Computed values

We ran r2SCAN on monoclinic BaIn2Pb2 (C2/m) and found that its crystal density is 7.73 g/cm^3, its energy relative to the most stable decomposition products is 103 meV per atom, its cohesive energy of the solid is 2.85 eV/atom and its total DOS at the Fermi energy is 0.47 per eV per atom.